Calculated properties

| compound | space group | theory | NN Nb–Ru separation [Å] | NN Ru–Zn separation [Å] |
|---|---|---|---|---|
| NbRu2Zn | Fm-3m | r²SCAN | 2.66 | 2.66 |